Simulation summary

PtTaNbS4Se2 (space group Cm) by HSE06+D3(BJ) -> energy of formation -0.99 eV/atom
AgMn2AsTe4 (space group I-42m) by TM (remark: not the ground state; doubtful: it includes the strain energy of another functional's geometry) -> energy of formation 0.10 eV/atom
FePtCuNi₂ (space group Pm) by r2SCAN meta-GGA (remark: doubtful: it includes the strain energy of another functional's geometry) -> energy of formation 0.02 eV/atom
Ca₄PBr₅ (space group C2/m) by DFT (PBEsol) -> energy of formation -2.00 eV/atom
Zr3Ti2S10 (space group C2/m) by rVV10 -> energy of formation -1.58 eV/atom
SrAl (space group R3̄m) by PET-OMAD-S (machine-learned potential) -> energy of formation -0.19 eV/atom
Ba2Au2SnAs (space group P-6m2) by r2SCAN+SOC (remark: doubtful: it includes the strain energy of another functional's geometry) -> energy of formation -0.93 eV/atom
Cu2Ga6AsP3Te4 (space group Fmm2) by PET-MAD-S 1.6+D3(BJ) (machine-learned potential) -> energy of formation -0.39 eV/atom
Hf₂TaSe₆ (space group C2/m) by rev-vdW-DF2 -> energy of formation -1.18 eV/atom
RuPt3 (space group P4/mmm) by DFT (PBEsol) -> energy of formation -0.02 eV/atom
MnAu₃ (space group P6₃/mmc) by HSE06 hybrid DFT (remark: not the ground state; doubtful: it includes the strain energy of another functional's geometry) -> energy of formation -0.24 eV/atom
MoVS₃Se (space group Pm), two-dimensional structure, 1L by rVV10 -> energy of formation -0.77 eV/atom